chalcopyrite ZnSiAs2 (space group I-42d) by r2SCAN -> r2SCAN phonon thermal conductivity in the a direction at room temperature from Boltzmann transport theory 22.56 W/(m K), κL along b at room temperature (r2SCAN, phonon BTE) 22.56 W/(m K), r2SCAN BTE lattice thermal conductivity along c at room temperature 20.90 W/(m K), phonon mean-free-path at a normalised accumulated thermal conductivity of 0.5 at room temperature (Peierls–Boltzmann equation, r²SCAN) 255.8 nm, κL (avg., isotopically pure, 300 K, r2SCAN-BTE) 22.89 W/(m K), Γ_4ph/Γ_total of heat-carrying phonons (r2SCAN, 300 K) 9.5 % [expt.: thermal conductivity 0.14 W/(cm K) (300 K), thermal conductivity 14 W/(m K) (298 K)]
Sr3Al2As4 (space group Pnma) by r2SCAN, on the structure from HSEsol -> ion-clamped dielectric constant from the r2SCAN meta-GGA 8.17
Ca3Pd2Ga2 (210) (space group Pbcm) by r2SCAN -> surface energy 0.92 J/m²
Fe2Co2Ge (space group R-3m), (11-20) surface by r2SCAN -> surface energy 2.12 J/m²
Ta3Mo5 (space group Immm) by Ziman's formula (on r2SCAN's electron-phonon coupling, with PBEsol's spin-orbit correction) -> r2SCAN phonon-limited temperature coefficient of resistivity α at room temperature with any correction for spin-orbit coupling 0.376 % per K
BaZn2Sn2 (111) (space group P4/nmm) by r2SCAN -> work function Φ 3.52 eV
InSb2Se (space group C2/m), (20-1) surface by r2SCAN+rVV10 -> ionization potential 4.92 eV
Y3Rh4Hg (02-21) (space group R-3m) by r2SCAN -> work function Φ 3.46 eV